DFT results

Within PBEsol on r2SCAN geometries, cadmium replacing zinc at the intrinsic stacking fault on the (111) plane in zinc(II) sulfide (ZnS) [F-43m, no. 216] (charge state 0) (remark: not checked against measurements) is found to have a segregation energy at the site closest to the fault plane (negative = bound) of -0.020 eV.